crystal, symmetry, theory, result
SnCaRa, Pnma, DFT (r2SCAN), electric field gradient Vzz at Sn 2.77 ×10²¹ V/m²; Sn-site field-gradient asymmetry parameter 0.39
Rb6I5Cl, C2/m, r²SCAN+rVV10, electric field gradient Vzz at Cl 0.174 ×10²¹ V/m²; Cl-site field-gradient asymmetry parameter 0.25; abs(CQ) for Cl 0.344 MHz; maximum chlorine nuclear quadrupole resonance (NQR) frequency 0.174 MHz